Calculated properties

Task: estimate the r2SCAN result for SrAg$_2$GeF$_8$ (space group No. 10).
Answer: Ge-site V$_{zz}$ 3.65 ×10²¹ V/m², EFG asymmetry parameter η at the Ge site 0.87, magnitude of the Ge quadrupole coupling constant 17.3 MHz and max. NQR freq. (Ge) 2.70 MHz